DFT results

Compound; Symmetry; Case; Functional; Formation energy [eV/atom]; lab value
NaTlSe2; I-42d; -; r2SCAN+rVV10; -0.65; -
potassium lutetium fluoride (K3LuF6); Fm-3m, #225; -; DFT (r2SCAN); -3.49; -
lanthanum telluride (La10Te9); R-3m, #166; -; r2SCAN+rVV10; -1.71; -
barium indium arsenide (BaIn2As2); P63/mmc, #194; -; DFT (PBE); -0.63; -
MnCoPt; Imm2; -; DFT (r2SCAN); -0.26; -
calcium cobalt silicide (CaCoSi3); Cmmm, #65; -; DFT (r2SCAN); -0.39; -
arsenolite (As2O3); Fd-3m, #227; -; r2SCAN+rVV10; -1.29; formation enthalpy = -313.94 kcal/mol for As4O6 (octahedral crystals, 298 K)
CdHfO3; Pnc2; -; DFT (PBE); -2.40; -
I2Ni3O12; P2, #3; -; DFT (r2SCAN); -0.50; -
Mg2MnN2; I4/mmm; -; DFT (r2SCAN); -0.66; -
lutetium iron oxide (LuFeO3); Pnma, #62; -; r2SCAN+rVV10; -2.83; -
gold chromium fluoride (Au3Cr2F12); P-31m, #162; -; r2SCAN+U; -1.92; -
V2CrC3; P63/mmc; -; DFT (PBE); -0.28; -
LiLa2VO6; Fm-3m; -; DFT (PBE); -2.87; -
AcGaN; C2/m; -; r2SCAN+rVV10; -0.89; -
rock salt LuTe; -; nonmagnetic calculation; DFT (r2SCAN); -1.23; -
strontium manganese bismuth arsenide (Sr2Mn2BiAs3); Imm2, #44; -; hybrid DFT (HSE06); -0.86; -
Au-Hg compound AuHg8; R-3m, #166; -; DFT (r2SCAN); 0.02; -
KUO3; Pm-3m; -; DFT (r2SCAN); -3.20; formation enthalpy = -1522.9 kJ/mol (powder, 298.15 K, solution calorimetry)
AsGeV; P21/m, #11; nonmagnetic calculation; DFT (r2SCAN); -0.21; -
La-Mg-Cu compound LaMg2Cu; Cmcm, #63; -; DFT (r2SCAN); -0.17; -
B2 PtTi; Pm-3m, #221; -; DFT (PBE); -0.78; -
sodium selenide (Na3Se); Pm-3m, #221; -; DFT (PBE); -0.55; -
silver cobalt fluoride (Ag3Co2F7); C2, #5; -; r2SCAN+U; -1.73; -
GaNaS4Si; I222, #23; -; HSEsol; -0.96; -
Ti-Mo-Mn-Al compound Ti3Mo2Mn10Al5; C2/m, #12; -; DFT (r2SCAN); -0.24; -
cesium arsenide (Cs3As); Cmcm, #63; -; DFT (r2SCAN); -0.40; -
idealized high-cristobalite GaO4P; -; -; DFT (PBE); -2.03; GaO4P (trigonal, P3121): formation enthalpy = -1413 kJ/mol
bixbyite Al2O3; Ia-3; -; hybrid DFT (HSE06); -3.12; Al2O3 (phase not stated): formation enthalpy = -399 kcal/mol, or -3.46 eV/atom
barium chromium fluoride (Ba2CrF6); Cmce, #64; -; r2SCAN+U; -3.71; -
potassium lanthanum ruthenium oxide (KLaRu2O6); Imm2, #44; -; DFT (r2SCAN); -1.92; -
Y-Mg-Al compound Y4Mg5Al3; P-6m2, #187; -; DFT (r2SCAN); -0.27; -